Simulation summary

Ac2SeSCl2 in P-4m2, no. 115 | SevenNet-l3i5 (machine-learned potential) | energy relative to the composition-weighted average of AcSCl and AcSeCl in their F-43m forms 7.051 meV/atom